Pm3Sm5N8 in R-3m, #166 was studied in hybrid DFT (HSE06) (remark: 4f levels left out), where its theoretical Eg^dir equals 0.64 eV.
Fe4As5O13 in P-1 was studied in hybrid DFT (HSE06), where its theoretical Eg^dir equals 1.63 eV.
Within DFT (r2SCAN), Ca2Pt3O8 in C2/m, #12 is found to have a theoretical Eg^dir of 1.84 eV and a theoretical band gap in the presence of spin-orbit coupling of 1.78 eV.
C24H26Cr in P-1, #2 was studied in hybrid DFT (HSE06), where its theoretical Eg^dir equals 2.07 eV.
Within r2SCAN+rVV10, ZrGeTe3Se in Cmc21 is found to have a theoretical Eg^dir of 0.72 eV and a theoretical band gap in the presence of spin-orbit coupling of 0.56 eV.
Within hybrid DFT (HSE06), KAc2NbO6 in C2/m, #12 is found to have a theoretical Eg^dir of 5.18 eV, a theoretical band gap in the presence of spin-orbit coupling of 5.14 eV and a theoretical smallest same-k valence-to-conduction gap with SOC of 5.14 eV.
C16H26Co2O4P2 in P-1, #2 was studied in hybrid DFT (HSE06), where its theoretical Eg^dir equals 4.19 eV and its theoretical band gap in the presence of spin-orbit coupling equals 4.19 eV.
GdCrSO6 in P-31c was studied in hybrid DFT (HSE06), where its theoretical Eg^dir equals 4.61 eV.
Fr3CuF6 in P-1 was studied in hybrid DFT (HSE06), where its theoretical Eg^dir equals 4.13 eV and its theoretical band gap in the presence of spin-orbit coupling equals 4.00 eV.
NaAlPo2 in I4/mcm, #140 was studied in r2SCAN+rVV10, where its theoretical Eg^dir equals 1.25 eV and its theoretical band gap in the presence of spin-orbit coupling equals 0.77 eV.
Within hybrid DFT (HSE06), Re2P5 in P-1, #2 is found to have a theoretical Eg^dir of 1.16 eV, a theoretical band gap in the presence of spin-orbit coupling of 1.10 eV and a theoretical smallest same-k valence-to-conduction gap with SOC of 1.10 eV.
Rb2KAsF6 in Fm-3m, #225 was studied in hybrid DFT (HSE06), where its theoretical Eg^dir equals 5.92 eV and its theoretical band gap in the presence of spin-orbit coupling equals 5.88 eV.